1. FCC Ir (111)/BCC Ta (110) (2 atomic layers)/FCC Ir (111) stack, stack listed bottom to top, 6:5:6 surface unit cells, maximum strain 0.9%, twist between close-packed rows of successive crystals 19° then 19°, leads twinned: PBEsol with spin–orbit coupling + Landauer transport (remark: the same calculation in r2SCAN missed its lab check on sharp joins of pure metals; an idealized interface) specific resistance 1.41 fΩ m², mean electron reflection probability 71.8 %, Landauer conductance per area 0.5091 ×10¹⁵ S/m²
2. a-InZnO (In:Zn = 1:1), Zn atom (bonded to 5 O at 1.99 to 2.38 Å), pristine, quenched model 3: HSE06 on r2SCAN geometries (remark: such values missed their lab check; a learned potential made the glass) quadrupole coupling C_Q of ⁶⁷Zn -13.9 MHz
3. the reaction TiCpCl3* → TiCl3* + (Cp)* on Si-terminated C54-TiSi2(111): harmonic transition-state theory on optB88-vdW//rev-vdW-DF2 (remark: the same calculation in rev-vdW-DF2 missed its lab check on barriers; the surface itself rearranges; DFT didn't follow the whole path) log10 of the backward rate constant in s⁻¹ (300 °C, per site at unit coverages) 3.5
4. gaseous ZnF2⁺, doublet, cation of: zinc difluoride: ωB97X-D3(BJ) harmonic wavenumber (mode 1 of 4 in ascending order) 79 cm-1, harmonic wavenumber (mode 2 of 4 in ascending order) 125 cm-1, harmonic wavenumber (mode 3 of 4 in ascending order) 327 cm-1, harmonic wavenumber (mode 4 of 4 in ascending order) 514 cm-1
5. bare anatase TiO2(101) surface, ligand transfer O* + SO2Cl2 → O-SO2Cl* + Cl*, which hands Cl to a top Ti atom (originally bonded to 5 O), lateral cell area of 1.55 nm²: r2SCAN+rVV10 length of the new Cl-Ti bond in the product 2.24 Å, length of the new S-O bond in the product 1.50 Å
6. Al(C2H5)F* fragmentation step giving AlF* + C2H5* on an IrAl(110) slab with an Al/Ir mixed termination: harmonic transition-state theory on RPBE//rev-vdW-DF2 log10 of the forward rate constant in s⁻¹ (200 °C) 2.7, log10 of the forward rate constant in s⁻¹ (300 °C) 4.4, log10 of the forward rate constant in s⁻¹ (400 °C) 5.6, log10 of the backward rate constant in s⁻¹ (300 °C, per site at unit coverages) 4.6
7. a-InGaO (In:Ga = 2:1), In atom (bonded to 5 O; to 6 O without the defect; 2.60 Å from the defect) at an O vacancy holding one H (charge +1; as H on metal; the missing O was bonded to 3 In and 1 Ga; nearest metals In at 2.1 Å, Ga at 2.1 Å, In at 2.4 Å, In at 2.6 Å and In at 3.3 Å): r²SCAN (remark: such values missed their lab check, which had only other elements; a learned potential made the glass) quadrupole coupling C_Q of ¹¹⁵In -208 MHz, field-gradient asymmetry η 0.74
8. amorphous HfO2 with a surface OH density of 6.7 nm⁻², N atom (bonded to 2 C and Si, and to Hf of the surface) of intact adsorbed SiMe2(NMe2)2, at a coverage of 0.84/nm²: PBEsol ΔSCF on r2SCAN+rVV10 geometries (remark: its lab check passed, but had no case like this; one small patch, and a learned potential made the glass) core-level N 1s binding energy (from the vacuum level of the adsorbate-free surface, calibrated to one measured line) 403.37 eV